monoclinic V$_2$Cu$_2$MgO$_8$ in #12, substitutional Hf on the vanadium site (Hf$_{V}$), site fraction 1/4; r2SCAN (remark: not the ground state; doubtful: it includes the strain energy of another functional's geometry); substitution energy: -1.58 eV
rhombohedral Sn$_2$CdPb$_2$S$_5$(11$\bar{2}$0) in #166, thickness t = 4.1 Å; r2SCAN; γ$_{surf}$: 0.12 J/m2
orthorhombic Zn$_3$CdCsAs$_3$ in #25, neutral As vacancy (V$_{As}$) (next to 2 Cd and 2 Zn), cell size N$_{atoms}$ = 32; TM (remark: doubtful: the moment doesn't fit the electron count, so bands are partly filled on this k-mesh); total spin magnetic moment of the cell: 0.647 μ_B; maximum local spin moment: 0.074 μ_B
hexagonal Ni$_6$LaSi$_4$ in #187, neutral Ni vacancy (V$_{Ni}$) (12-fold site), 33-site supercell, all Δμ = 0 relative to the elemental phases; HSE06 (remark: doubtful: it includes the strain energy of another functional's geometry); defect formation energy: 1.56 eV
rhombohedral Al$_3$InP$_3$Sb(11$\bar{2}$0) in #160, thickness t = 4.1 Å; HSE06; conduction band minimum below the vacuum level: 3.46 eV
rhombohedral SnY$_2$N in #166; PBEsol; lowest zone-centre optic mode frequency (negative when imaginary): 85.87 cm^-1
hexagonal Zr$_4$Mg$_3$(0001) in #176, thickness t = 7.5 Å; EAM (force field); γ$_{surf}$: 1.22 J/m2
tetragonal Ru$_5$NbTa$_2$Ti$_2$(110) in #123, thickness t = 8.6 Å; MGGAC; near-Fermi-level density of states (DOS, window half-width ≈ 0.2 eV): 0.629 states/eV per atom